Computed values

According to transition-state theory with Eckart tunneling on PW6B95-D3(BJ)//ωB97X-D3(BJ), Cl + Si(CH3)4 → HCl + Si(CH2)(CH3)3 (abstraction, gas phase) has a log10 k at 100 °C (high-pressure limit, k in cm³ molecule⁻¹ s⁻¹) of -9.4, a log10 k at 200 °C (high-pressure limit, k in cm³ molecule⁻¹ s⁻¹) of -9.4, a log10 k at 300 °C (high-pressure limit, k in cm³ molecule⁻¹ s⁻¹) of -9.4 and a log10 k at 400 °C (high-pressure limit, k in cm³ molecule⁻¹ s⁻¹) of -9.5.
According to transition-state theory with Eckart tunneling on CCSD(T)//ωB97X-D3(BJ), the gas-phase reaction NbH2Cl3 + H2 → NbH3Cl2 + HCl (remark: the same calculation in ωB97M-V missed its lab check on rates; its basis overbinds saddles with such heavy atoms, so the barrier is probably too low) has a log10 k at 100 °C (high-pressure limit, k in cm³ molecule⁻¹ s⁻¹) of -29.2, a log10 k at 200 °C (high-pressure limit, k in cm³ molecule⁻¹ s⁻¹) of -25.6, a log10 k at 300 °C (high-pressure limit, k in cm³ molecule⁻¹ s⁻¹) of -23.3 and a log10 k at 400 °C (high-pressure limit, k in cm³ molecule⁻¹ s⁻¹) of -21.6.
According to transition-state theory with Eckart tunneling on PBE0-D3(BJ)//ωB97X-D3(BJ), the gas-phase protonolysis Al(CH3CH(CH3)O)(CH3)2 + CH3SH → Al(CH3S)(CH3)2 + CH3CH(CH3)OH (remark: the same calculation in ωB97M-V missed its lab check on rates; overstated, as the saddle lies below the reactants) has a log10 k at 100 °C (high-pressure limit, k in cm³ molecule⁻¹ s⁻¹) of -12.9, a log10 k at 200 °C (high-pressure limit, k in cm³ molecule⁻¹ s⁻¹) of -12.3, a log10 k at 300 °C (high-pressure limit, k in cm³ molecule⁻¹ s⁻¹) of -12.5 and a log10 k at 400 °C (high-pressure limit, k in cm³ molecule⁻¹ s⁻¹) of -12.9.
According to transition-state theory with Eckart tunneling on ωB97M-V//ωB97X-D3(BJ), the gas-phase reaction BCl(NH2)2 + NH3 → B(NH2)3 + HCl (remark: this method missed its lab check on rates) has a log10 k at 100 °C (high-pressure limit, k in cm³ molecule⁻¹ s⁻¹) of -19.7, a log10 k at 200 °C (high-pressure limit, k in cm³ molecule⁻¹ s⁻¹) of -18.4, a log10 k at 300 °C (high-pressure limit, k in cm³ molecule⁻¹ s⁻¹) of -17.5 and a log10 k at 400 °C (high-pressure limit, k in cm³ molecule⁻¹ s⁻¹) of -16.8.
According to transition-state theory with Eckart tunneling on PW6B95-D3(BJ)//ωB97X-D3(BJ), the vapor-phase ligand metathesis of ZrF4 with SiH2I2 giving ZrF3I and SiH2FI (remark: not checked against measurements) has a log10 k at 100 °C (high-pressure limit, k in cm³ molecule⁻¹ s⁻¹) of -19.2, a log10 k at 200 °C (high-pressure limit, k in cm³ molecule⁻¹ s⁻¹) of -18.2, a log10 k at 300 °C (high-pressure limit, k in cm³ molecule⁻¹ s⁻¹) of -17.5 and a log10 k at 400 °C (high-pressure limit, k in cm³ molecule⁻¹ s⁻¹) of -17.1.
According to transition-state theory with Eckart tunneling on r²SCAN-D4//ωB97X-D3(BJ), the gas-phase oxidative addition Ru(cod)(CO)2 + CH3CH2I → Ru(C2H5)(cod)I(CO)2 (cod: 1,5-cyclooctadiene) (remark: the same calculation in ωB97M-V missed its lab check on rates; may be far slower at low pressure; backside and radical paths weren't searched) has a log10 k at 100 °C (high-pressure limit, k in cm³ molecule⁻¹ s⁻¹) of -24.6, a log10 k at 200 °C (high-pressure limit, k in cm³ molecule⁻¹ s⁻¹) of -22.8, a log10 k at 300 °C (high-pressure limit, k in cm³ molecule⁻¹ s⁻¹) of -21.6 and a log10 k at 400 °C (high-pressure limit, k in cm³ molecule⁻¹ s⁻¹) of -20.8.
At the transition-state theory with Eckart tunneling on PW6B95-D3(BJ)//ωB97X-D3(BJ) level, the gas-phase protolysis Ti(N(CH3)2)2Cl2 + HI → Ti(N(CH3)2)2ClI + HCl (remark: the same calculation in ωB97M-V missed its lab check on rates) shows a log10 k at 100 °C (high-pressure limit, k in cm³ molecule⁻¹ s⁻¹) of -19.3, a log10 k at 200 °C (high-pressure limit, k in cm³ molecule⁻¹ s⁻¹) of -18.2, a log10 k at 300 °C (high-pressure limit, k in cm³ molecule⁻¹ s⁻¹) of -17.4 and a log10 k at 400 °C (high-pressure limit, k in cm³ molecule⁻¹ s⁻¹) of -16.8.
According to transition-state theory with Eckart tunneling on PW6B95-D3(BJ)//ωB97X-D3(BJ), the gas-phase silylation SnCl2 + SiHCl3 → Sn(SiCl3)Cl + HCl (remark: not checked against measurements) has a log10 k at 100 °C (high-pressure limit, k in cm³ molecule⁻¹ s⁻¹) of -32.3, a log10 k at 200 °C (high-pressure limit, k in cm³ molecule⁻¹ s⁻¹) of -28.6, a log10 k at 300 °C (high-pressure limit, k in cm³ molecule⁻¹ s⁻¹) of -26.1 and a log10 k at 400 °C (high-pressure limit, k in cm³ molecule⁻¹ s⁻¹) of -24.4.
At the transition-state theory with Eckart tunneling on r²SCAN-D4//ωB97X-D3(BJ) level, the gas-phase protolysis MnCp2 + CH3OH → Mn(CH3O)Cp + CpH (remark: the same calculation in ωB97M-V missed its lab check on rates; a ground state's spin is unsure) shows a log10 k at 100 °C (high-pressure limit, k in cm³ molecule⁻¹ s⁻¹) of -15.0, a log10 k at 200 °C (high-pressure limit, k in cm³ molecule⁻¹ s⁻¹) of -14.8, a log10 k at 300 °C (high-pressure limit, k in cm³ molecule⁻¹ s⁻¹) of -14.6 and a log10 k at 400 °C (high-pressure limit, k in cm³ molecule⁻¹ s⁻¹) of -14.4.
At the transition-state theory with Eckart tunneling on ωB97M-V//ωB97X-D3(BJ) level, the vapor-phase ligand metathesis of Pt(CH2CHCH2)2 with Ga(CH3)3 giving Pt(CH2CHCH2)(CH3) and Ga(CH2CHCH2)(CH3)2 (remark: not checked against measurements; a lower saddle may exist) shows a log10 k at 100 °C (high-pressure limit, k in cm³ molecule⁻¹ s⁻¹) of -25.0, a log10 k at 200 °C (high-pressure limit, k in cm³ molecule⁻¹ s⁻¹) of -21.4, a log10 k at 300 °C (high-pressure limit, k in cm³ molecule⁻¹ s⁻¹) of -19.9 and a log10 k at 400 °C (high-pressure limit, k in cm³ molecule⁻¹ s⁻¹) of -19.1.
At the transition-state theory with Eckart tunneling on PW6B95-D3(BJ)//ωB97X-D3(BJ) level, the gas-phase reaction Pt(CH3)(OH)(CO)2 + H2O → Pt(OH)2(CO)2 + CH4 (remark: the same calculation in ωB97M-V missed its lab check on rates) shows a log10 k at 100 °C (high-pressure limit, k in cm³ molecule⁻¹ s⁻¹) of -42.1, a log10 k at 200 °C (high-pressure limit, k in cm³ molecule⁻¹ s⁻¹) of -36.3, a log10 k at 300 °C (high-pressure limit, k in cm³ molecule⁻¹ s⁻¹) of -32.3 and a log10 k at 400 °C (high-pressure limit, k in cm³ molecule⁻¹ s⁻¹) of -29.5.
According to transition-state theory with Eckart tunneling on PBE0-D3(BJ)//ωB97X-D3(BJ), the vapor-phase ligand metathesis of AlH(CH3)2 with BBr3 giving AlH(CH3)Br and BBr2CH3 (remark: not checked against measurements; overstated, as the saddle lies below the reactants) has a log10 k at 100 °C (high-pressure limit, k in cm³ molecule⁻¹ s⁻¹) of -15.4, a log10 k at 200 °C (high-pressure limit, k in cm³ molecule⁻¹ s⁻¹) of -15.3, a log10 k at 300 °C (high-pressure limit, k in cm³ molecule⁻¹ s⁻¹) of -15.2 and a log10 k at 400 °C (high-pressure limit, k in cm³ molecule⁻¹ s⁻¹) of -15.1.
At the transition-state theory with Eckart tunneling on PW6B95-D3(BJ)//ωB97X-D3(BJ) level, the gas-phase reaction Rh(CH2CHCH2)3 + CH3SH → Rh(CH2CHCH2)2(CH3S) + CH3CHCH2 (remark: the same calculation in ωB97M-V missed its lab check on rates) shows a log10 k at 100 °C (high-pressure limit, k in cm³ molecule⁻¹ s⁻¹) of -18.0, a log10 k at 200 °C (high-pressure limit, k in cm³ molecule⁻¹ s⁻¹) of -17.5, a log10 k at 300 °C (high-pressure limit, k in cm³ molecule⁻¹ s⁻¹) of -17.1 and a log10 k at 400 °C (high-pressure limit, k in cm³ molecule⁻¹ s⁻¹) of -16.8.
According to transition-state theory with Eckart tunneling on PBE0-D3(BJ)//ωB97X-D3(BJ), Ir(hfac)(CO)2(g) + HCl(g) → IrCl(CO)2(g) + Hhfac(g) (Hhfac: hexafluoroacetylacetone (enol), hfac: hexafluoroacetylacetonate) (remark: the same calculation in ωB97M-V missed its lab check on rates) has a log10 k at 100 °C (high-pressure limit, k in cm³ molecule⁻¹ s⁻¹) of -23.7, a log10 k at 200 °C (high-pressure limit, k in cm³ molecule⁻¹ s⁻¹) of -21.4, a log10 k at 300 °C (high-pressure limit, k in cm³ molecule⁻¹ s⁻¹) of -19.8 and a log10 k at 400 °C (high-pressure limit, k in cm³ molecule⁻¹ s⁻¹) of -18.7.
At the transition-state theory with Eckart tunneling on r²SCAN-D4//ωB97X-D3(BJ) level, the abstraction IrCl(CO)3(g) + CH3(g) → Ir(CO)3(g) + CH3Cl(g) (remark: not checked against measurements; strong spin-orbit coupling is left out) shows a log10 k at 100 °C (high-pressure limit, k in cm³ molecule⁻¹ s⁻¹) of -20.0, a log10 k at 200 °C (high-pressure limit, k in cm³ molecule⁻¹ s⁻¹) of -18.4, a log10 k at 300 °C (high-pressure limit, k in cm³ molecule⁻¹ s⁻¹) of -17.3 and a log10 k at 400 °C (high-pressure limit, k in cm³ molecule⁻¹ s⁻¹) of -16.5.
At the transition-state theory with Eckart tunneling on r²SCAN-D4//ωB97X-D3(BJ) level, the gas-phase reaction Al(CH3O)(CH3)2 + CH3OH → Al(CH3O)2(CH3) + CH4 (remark: the same calculation in ωB97M-V missed its lab check on rates; overstated, as the saddle lies below the reactants) shows a log10 k at 100 °C (high-pressure limit, k in cm³ molecule⁻¹ s⁻¹) of -10.4, a log10 k at 200 °C (high-pressure limit, k in cm³ molecule⁻¹ s⁻¹) of -11.2, a log10 k at 300 °C (high-pressure limit, k in cm³ molecule⁻¹ s⁻¹) of -11.8 and a log10 k at 400 °C (high-pressure limit, k in cm³ molecule⁻¹ s⁻¹) of -12.1.